Simulation summary

## CO₂ (space group P4₂/mnm), at 8 gigapascals
DSH results
remark: doubtful: the result may have an error that comes from the set-up or the analysis
energy at which optical absorption first reaches 10 per micrometre: 12.57 eV
power reflection coefficient at 589 nm: 4.463 %
refractive index at a wavelength of 589 nm: 1.536
refractive index at a wavelength of 193 nm: 1.607
experimental value: CO2 (solid, Pa-3) at ambient pressure: refractive index = 1.41 (at 589 nm)

## V₂Al (space group I4/mmm), constrained to the Nb₂Al lattice
PET-OMat-S (machine-learned potential) results
arithmetic mean of the Voigt and Reuss shear moduli: 37.68 GPa
Hill-averaged Young's modulus: 87.29 GPa
elastic stiffness constant C11: 72.12 GPa
elastic stiffness constant C12: 35.93 GPa
elastic stiffness constant C13: 18.77 GPa
elastic stiffness constant C33: 91.82 GPa

## CaC2N2S2 (space group C2/c)
PET-OMAD-S (machine-learned potential) results
heat of formation: -0.43 eV/atom

## Hf₂IrSi₂ (space group C2/m), at 6 gigapascals
DFT (PBEsol) results
mean atomic volume: 15.7 Å³ per atom

## LaFeCN (space group P4/nmm), at 5 gigapascals
DFT (r2SCAN) results
a: 3.592 Å
unit-cell edge length c: 7.367 Å
mass density: 7.713 g/cm³
mean distance to the closest neighbouring atom: 1.877 Å
smallest first-neighbour distance of iron: 2.045 Å
longest center-to-vertex distance in the Fe coordination polyhedron: 2.045 Å

## MgS (space group P3m1)
DFT (PBEsol) results
heat of formation: -1.42 eV/atom
experimental value: MgS (Fm-3m): formation enthalpy = -346 kJ/mol (298.15 K)

## Al3NP2 (space group P3m1)
PET-OMat-S (machine-learned potential) results
mean atomic volume: 17.2 Å³ per atom

## tetragonal Pt₂Si, (100) in-plane biaxial strain of +3.6%, no out-of-plane cell relaxation
SCAN+rVV10 results
DOS within ~0.2 eV of E_F: 0.247 states/eV per atom
average Fermi velocity: 10.74 10⁵ m/s
strain energy per atom: 56.96 meV per atom
mean biaxial stress (tension positive): 15.58 GPa

## ScNbBi (space group I4/mmm), on the lattice of ScZrBi
MS2 results
DOS within ~0.2 eV of E_F: 0.765 states/eV per atom

## Cd2Zn2STe3 (space group R3m)
hybrid DFT (HSE06) results
elastic stiffness constant C33: 88.84 GPa
elastic stiffness constant C44: 16.91 GPa
isotropic Poisson ratio (VRH): 0.332
speed of sound (longitudinal, polycrystalline): 3.559 km/s
transverse acoustic velocity v_T in polycrystalline form: 1.785 km/s
Debye temperature (elastic): 192.5 K

## AuCu4Ag2In2 (space group C2/m)
SOGGA results
mean atomic volume: 15.1 Å³ per atom

## TiSnTaTe₆ (space group P3m1)
optB88-vdW results
DOS within ~0.2 eV of E_F: 0.606 states/eV per atom

## Mg₂Y₃Sn (space group P3̄m1), +1.2% equibiaxial strain in (0001)
SevenNet-0 (machine-learned potential) results
strain energy per atom: 1.879 meV per atom
mean biaxial stress (tension positive): 0.908 GPa

## Mg₅Zr₄ (space group I4/mmm), -1% equibiaxial strain in (110)
hybrid DFT (HSE06) results
DOS within ~0.2 eV of E_F: 0.464 states/eV per atom
strain energy per atom: 1.442 meV per atom
mean biaxial stress (tension positive): -1.000 GPa

## CaOsF₆ (space group R3̄m)
SevenNet-0 (machine-learned potential) results
min. optical phonon freq. at Γ (imag. as negative): -64.96 cm⁻¹

## TaCu₂Al₅ (space group I4/mmm), at 6 gigapascals
DFT (r2SCAN) results
elastic stiffness constant C33: 152.2 GPa
elastic stiffness constant C44: 116.8 GPa
isotropic Poisson ratio (VRH): 0.347
speed of sound (longitudinal, polycrystalline): 5.836 km/s
transverse acoustic velocity v_T in polycrystalline form: 2.825 km/s
Debye temperature (elastic): 394.3 K

## SnSb4Se7 (space group P-3m1)
rev-vdW-DF2 results
arithmetic mean of the Voigt and Reuss shear moduli: 25.48 GPa
Hill-averaged Young's modulus: 63.25 GPa
elastic stiffness constant C11: 89.01 GPa
elastic stiffness constant C12: 24.29 GPa
elastic stiffness constant C13: 26.33 GPa
elastic stiffness constant C33: 48.76 GPa

## Sr2GeO2S2 (space group C2/m)
DFT (r2SCAN) results
mean atomic volume: 18.5 Å³ per atom

## CaNiSi₂ (space group R3̄m)
PET-OMat-S (machine-learned potential) results
bulk modulus B_0: 80 GPa

## NiAs-type BaO (space group P63/mmc), -0.8% biaxial strain in the (11-20) plane
DFT (r2SCAN) results
median of the energy distribution of optical transitions: 8.091 eV
strain energy per atom: 1.280 meV per atom
mean biaxial stress (tension positive): -1.069 GPa

## Sn₂HfSSe₅ (space group P3m1)
rVV10 results
mean atomic volume: 26.2 Å³ per atom

## Ru₄Ni₅ (space group I4/mmm)
PBEsol+DMFT results
largest screened d-shell local moment in the paramagnetic phase: 0.193 μ_B
largest instantaneous d-shell magnetic moment: 1.581 μ_B
effective mass enhancement: 1.493

## C₆H₆In₂F₂O₄ (space group P1̄)
DFT-LDA results
electron effective mass m*: 1.00 m₀

## Co5Al6 (space group Immm)
hybrid DFT (HSE06) results
calculated band gap: 0.00 eV